Computed values

a-InGaZnO₄ model prepared by cooling at 270 K/ps, Ga atom (bonded to 4 O; 3.78 Å from the defect) at an O vacancy holding two H (charge 0; as two H on metals; the missing O was bonded to 3 Zn; nearest metals Zn at 1.6 Å, Zn at 2.1 Å, Zn at 2.3 Å, Zn at 3.1 Å and In at 3.7 Å) by HSE06 on r²SCAN geometries (remark: such values missed their lab check; a learned potential made the glass) → quadrupole coupling C_Q of ⁷¹Ga 27.8 MHz